optB86b-vdW on r2SCAN geometries gives dissolved W in RhAl in Pm-3m (rich limits set by the pure elements or spontaneous vacancies, ignoring other compounds) (remark: the same calculation in r2SCAN missed its lab check) an activation energy for Rh-vacancy-mediated diffusion at equilibrium under Rh-rich conditions, referenced to the most stable site of 6.45 eV, an equilibrium activation energy for diffusion by the Al vacancy mechanism, relative to its most stable site (Rh-rich limit) of 3.11 eV, an equilibrium activation energy for diffusion by the Rh vacancy mechanism, relative to its most stable site (Al-rich limit) of 3.62 eV and an activation energy for Al-vacancy-mediated diffusion at equilibrium under Al-rich conditions, referenced to the most stable site of 7.20 eV.
PBEsol on r2SCAN geometries predicts that Hf impurity in RhSi in #62 (rich limits set by the pure elements or spontaneous vacancies, ignoring other compounds) (remark: the same calculation in r2SCAN missed its lab check; may not be converged with the cell's size; this route is in doubt) has an activation energy for Rh-vacancy-mediated diffusion at equilibrium under Rh-rich conditions, referenced to the most stable site of 7.18 eV and an equilibrium activation energy for diffusion by the Rh vacancy mechanism, relative to its most stable site (Si-rich limit) of 3.57 eV.